TASK gives Sb3Se4 (space group R-3m) (-1.2% uniaxial strain along [11-20]) a calculated band-gap energy of 0.0 eV. HISS gives Au3 Ca2 Ga4 Ni1 (space group P-4m2, No. 115) (+3.6% biaxial strain parallel to (100)) an atomic volume of 20 A^3/atom.